DFT results

Task: estimate the DFT-r2SCAN result for Ti₈RhCu₃ (space group P4/mmm).
Answer: average Bader volume per Ti atom 12.9 Å3, average Bader volume per Rh atom 20.6 Å3 and average Bader volume per Cu atom 18.3 Å3

Task: estimate the DFT-r2SCAN result for Ag₆InGa₈ (space group R-3).
Answer: average Bader volume per Ag atom 19.0 Å3, average Bader volume per In atom 21.7 Å3 and average Bader volume per Ga atom 17.4 Å3